First-principles data

Crystal	Space group	System	Method	Result
Cs3CePa3Se8	R-3m, rhombohedral	-	r²SCAN+rVV10	number of 5f electrons per protactinium atom in filled states 1.9; protactinium 5f band centre (filled states only, Fermi level at zero) -0.95 eV; number of 4p electrons per selenium atom in filled states 4.6; selenium 4p band centre (filled states only, Fermi level at zero) -3.58 eV
C18H20CuN6O14	P-1, triclinic	-	r²SCAN+rVV10	net magnetization 0.022 T
Ba3Rh3In	Cmcm, orthorhombic	-	DFT-r2SCAN	absorption cross section per particle volume (C_abs/V) for a small sphere immersed in water, 400 to 700 nm 16 μm²/μm³; absorption cross section per particle volume (C_abs/V) for a small sphere immersed in water, 700 to 1350 nm 5.5 μm²/μm³
Sr2RhIr3Ga4	P-4m2, tetragonal	193Ir Mössbauer spectrum	DFT-r2SCAN	average Mössbauer isomer shift (IS) referenced to iridium metal 0.72 mm/s
TlMgVO4	F-43m	-	DFT-r2SCAN	formation energy per atom -2.31 eV atom⁻¹
NaAu2Sb2	C2/m, monoclinic	-	r²SCAN+rVV10	Au 5d partial density of states at the Fermi level per eV per Au atom 0.085; Sb 5s partial density of states at the Fermi level per eV per Sb atom 0.017; Sb 5p partial density of states at the Fermi level per eV per Sb atom 0.36
ordered RbMg0.5Cd0.5As	P-4m2, tetragonal	-	r²SCAN+rVV10	shortest Cd–As bond length 2.76 Å; shortest Mg–As bond length 2.76 Å; shortest Rb–As bond length 3.51 Å
Gd3Ag2Al7	R-3m, rhombohedral	-	DFT-r2SCAN	magnetization M 1.85 Bohr magnetons per atom
Sr2Ag2RuO6	C2/m, monoclinic	-	DFT-r2SCAN	mean combined spin moment of each Ru atom and the polarization it induces 1.99 μ_B
AgCoInF6	P-31c, trigonal	-	r²SCAN+U	mn* parallel to the (001) plane 0.50 m_e; conduction-band effective mass along c 0.56 m_e
Tl2PbUBr8	P-1	-	r²SCAN+U	mean atomic volume 39.1 Å³ per atom
C11H16O8	P2_1, monoclinic	-	DFT-HSE06	calculated minimum vertical gap between the valence and conduction bands 4.20 eV; calculated Eg (with SOC) 4.20 eV
Rb2NaBi	P6_3/mmc, hexagonal	-	r²SCAN+rVV10 shifted to the HSE06 gap	calculated blueshift of the absorption onset from the bandgap 0.24 eV; direct absorption onset at α = 10 μm⁻¹ 1.77 eV; absorption coefficient at 589 nm from direct transitions 38 per μm; maximum theoretical PV efficiency for a 0.5-micrometer-thick absorber (direct absorption only) 7.4 %
Ca3Au2Bi	P-3m1	-	DFT-r2SCAN	reflectance at 450 nm 52 %; reflectance at 550 nm 49 %; reflectance at 633 nm 58 %; reflectance at 650 nm 58 %
cubic perovskite KMgF3	-	-	r²SCAN shifted to the HSE06 gap	direct absorption onset at α = 10 μm⁻¹ 10.37 eV; absorption coefficient at 589 nm from direct transitions 0.00 per μm; maximum theoretical PV efficiency for a 0.5-micrometer-thick absorber (direct absorption only) 0.0 %
YScBrCl2	C2/m, monoclinic	-	r²SCAN+rVV10 shifted to the HSE06 gap	refractive index at 589 nm for light polarized along b 2.63; refractive index n at 19° from [100] (λ = 589 nm) 1.94; refractive index at 589 nm at 14° to the c axis 2.31